Computed values

Q: What does r²SCAN+rVV10 give for single K adatom on a free-standing pristine InSe monolayer (remark: not checked against measurements)?
A: The activation energy for penetration of the sheet from the site where it lands is 2.66 eV.

Q: What does rev-vdW-DF2 on r²SCAN+rVV10 geometries give for one Ru atom on free-standing monolayer 1H-MoTe2 with two Te vacancies, one in each face and as close as they can be (remark: not checked against measurements; assumes that the spin changes freely; leaving the opening costs more)?
A: The activation energy for penetration of the sheet from the site where it lands is 0.57 eV.

Q: What does RPBE on rev-vdW-DF2 geometries give for lone rhodium atom on a free-standing one-layer 1H-NbS2 membrane with one missing S atom in the top face (remark: not checked against measurements; a trap on the path costs more to leave; from below, a trap on the path costs more to leave)?
A: The through-layer migration barrier for an atom landing on the upper face, relative to its landing site is 1.38 eV and the permeation barrier through the sheet from the lower side, relative to the adsorption site where the atom lands is 1.33 eV.

Q: What does RPBE on r²SCAN+rVV10 geometries give for one W atom on free-standing monolayer 1H-MoS2 with a 21.8° tilt boundary of pentagons and heptagons, with Mo-Mo bonds (remark: not checked against measurements; a trap on the path costs more to leave; leaving the opening costs more)?
A: The activation energy for penetration of the sheet from the site where it lands is 0.50 eV.

Q: What does r²SCAN+rVV10 give for one In atom on free-standing graphene with a four-atom hole (one C and its three neighbours) whose 6 rim atoms each carry one H (remark: not checked against measurements)?
A: The activation energy for penetration of the sheet from the site where it lands is 2.38 eV.

Task: estimate the rev-vdW-DF2 on r²SCAN+rVV10 geometries result for one Zr atom on a free-standing 1H-MoS2 sheet missing one complete MoS_6 trigonal prism (remark: not checked against measurements; the saddle is unconfirmed; may not be converged; the empty opening is metastable; leaving the opening costs more).
Answer: activation energy for penetration of the sheet from the site where it lands 0.20 eV

Q: What does rev-vdW-DF2 on r²SCAN+rVV10 geometries give for single Mo atom on freestanding 1H-WSe2 monolayer with two adjacent Se column vacancies (four Se atoms missing) (remark: not checked against measurements; leaving the opening costs more)?
A: The activation energy for penetration of the sheet from the site where it lands is 1.17 eV.

Task: estimate the HSE06+rVV10 on r²SCAN+rVV10 geometries result for one Cu adatom on free-standing monolayer h-BN with a tetravacancy (one N and its three neighbours removed) whose 6 rim atoms each hold one H (remark: not checked against measurements).
Answer: activation energy for penetration of the sheet from the site where it lands 0.71 eV

Q: What does rev-vdW-DF2 on r²SCAN+rVV10 geometries give for one Ir atom on free-standing monolayer 1H-WS2 with two S vacancies, one in each face and as close as they can be (remark: not checked against measurements; leaving the opening costs more)?
A: The activation energy for penetration of the sheet from the site where it lands is 2.34 eV.

Task: estimate the r²SCAN+rVV10 result for one Mn atom on free-standing monolayer 1T-SnS2 with two S vacancies, one in each face and as close as they can be (remark: not checked against measurements).
Answer: activation energy for penetration of the sheet from the site where it lands 1.74 eV

Task: estimate the r²SCAN+rVV10 result for one Bi atom on free-standing monolayer h-BN with a six-atom hole (one ring) (remark: not checked against measurements; the atom falls into the opening, which then holds it; leaving the opening costs more).
Answer: activation energy for penetration of the sheet from the site where it lands 0.00 eV

Task: estimate the RPBE on rev-vdW-DF2 geometries result for Cu single atom + V_S(top) + V_S(bottom), same column, in free-standing 1H-TaS2 monolayer (remark: not checked against measurements).
Answer: activation energy for penetration of the sheet from the site where it lands 1.21 eV

Task: estimate the RPBE on r²SCAN+rVV10 geometries result for Au single atom + V_Se(top) + V_Se(bottom), same column, in free-standing 1H-MoSe2 monolayer (remark: not checked against measurements).
Answer: activation energy for penetration of the sheet from the site where it lands 2.63 eV

Task: estimate the r²SCAN+rVV10 result for one Rh atom on free-standing pristine monolayer 1T-HfS2 (remark: not checked against measurements).
Answer: activation energy for penetration of the sheet from the site where it lands 2.48 eV

Q: What does RPBE on r²SCAN+rVV10 geometries give for one Pt atom on free-standing monolayer 1T-PtSe2 with two Se vacancies, one in each face and as close as they can be (remark: not checked against measurements; leaving the opening costs more)?
A: The activation energy for penetration of the sheet from the site where it lands is 1.79 eV.

Q: What does rev-vdW-DF2 on r²SCAN+rVV10 geometries give for one Al atom on free-standing pristine monolayer 1H-MoS2, at 6% biaxial tension (remark: not checked against measurements)?
A: The activation energy for penetration of the sheet from the site where it lands is 1.75 eV.

Q: What does RPBE-D3(0) on r²SCAN+rVV10 geometries give for Cl/h-BN (one atom on a free-standing monolayer with a single B vacancy) (remark: r2SCAN+rVV10 missed the one such barrier measured; partly strain, at r2SCAN+rVV10's lattice constant)?
A: The barrier to cross the sheet from the site where it first adsorbs is 2.12 eV, the energy of the penetration transition state with respect to the isolated atom is -0.31 eV, the energy relative to ½ Cl2 (at the transition state for passing through) is 0.99 eV and the energy relative to an adatom on the pristine sheet (at the transition state for passing through) is 0.31 eV.

Task: estimate the rev-vdW-DF2 on r²SCAN+rVV10 geometries result for Mo adatom (single atom) on defect-free freestanding graphene (remark: not checked against measurements; assumes that the spin changes freely).
Answer: activation energy for penetration of the sheet from the site where it lands 6.35 eV

Task: estimate the RPBE on r²SCAN+rVV10 geometries result for one Zr atom on free-standing monolayer h-BN with a 21.8° tilt boundary of pentagons and heptagons, with B-B bonds (remark: not checked against measurements; assumes that the spin changes freely).
Answer: through-layer migration barrier for an atom landing on the upper face, relative to its landing site 2.60 eV and permeation barrier through the sheet from the lower side, relative to the adsorption site where the atom lands 2.92 eV

Task: estimate the r²SCAN+rVV10 result for one Sb atom on free-standing nanoporous graphene with a F-terminated one-ring pore (6 C atoms removed, 6 rim atoms each bonded to one F) (remark: not checked against measurements; a trap on the path costs more to leave; the highest hop lies on one face, not in the crossing; assumes that the spin changes freely).
Answer: activation energy for penetration of the sheet from the site where it lands 1.63 eV

Task: estimate the HSE06+rVV10 on r²SCAN+rVV10 geometries result for K single atom + V_S(top) in free-standing 1T-SnS2 monolayer (remark: not checked against measurements).
Answer: through-layer migration barrier for an atom landing on the upper face, relative to its landing site 2.17 eV and permeation barrier through the sheet from the lower side, relative to the adsorption site where the atom lands 2.51 eV

Task: estimate the rev-vdW-DF2 on r²SCAN+rVV10 geometries result for Li adatom (single atom) on defect-free freestanding graphene (remark: not checked against measurements).
Answer: activation energy for penetration of the sheet from the site where it lands 7.52 eV

Q: What does rev-vdW-DF2 on r²SCAN+rVV10 geometries give for isolated cesium atom on a free-standing hexagonal BN monolayer with a single boron vacancy (remark: not checked against measurements)?
A: The activation energy for penetration of the sheet from the site where it lands is 7.62 eV.

Q: What does r²SCAN+rVV10 give for one Mo adatom on free-standing monolayer 1H-MoS2 with a 21.8° pentagon-heptagon tilt boundary containing S-S bonds (remark: not checked against measurements; the atom falls into the opening, which then holds it; leaving the opening costs more)?
A: The activation energy for penetration of the sheet from the site where it lands is 0.00 eV.